DFT results

HISS predicts that a complex of a Ga vacancy and 2 added H near the a-SiO₂/a-InGaZnO₄ interface (2.6 Å into the amorphous InGaZnO4 from interface 1) (remark: one site in one model; a metastable level in HSE06; includes a wider rearrangement of the stack; the same calculation in HSE06 missed its lab check) has a Fermi level above the amorphous InGaZnO₄ VBM at which charge states +3 and +2 have equal formation energy of 1.83 eV.